DFT results

Crystal & System & Functional & Remark & ¹⁷O NMR quadrupolar coupling parameter C_Q [MHz] & η (EFG) \\
\hline
amorphous InGaZnO4 (cooled at 3 K/ps) & O atom (bonded to 1 In, 1 Ga and 1 Zn; 2.87 Å from the defect) at interstitial H (charge -1; as a hydroxyl; nearest metals Ga at 2.4 Å, In at 2.7 Å, Ga at 2.7 Å, In at 2.9 Å and Ga at 3.2 Å) & r2SCAN & such values missed their lab check; a learned potential made the glass; it may ionize in a larger cell; metals trap two of the electrons, and in HSE06 such forms are almost never as stable as charge +1 & 5.23 & 0.17 \\